Crystal; Space group; System; Method; Energy given off on taking up solid Ag [eV per Ag atom]; First-step mass gain due to Ag uptake [%]; Energy released on O₂ uptake [eV per molecule]; O₂ uptake by weight in the first reaction step [%]
Ti₃BO; No. 62; species: Ag O2; r²SCAN; 0; 0.0; 10.49; 14.1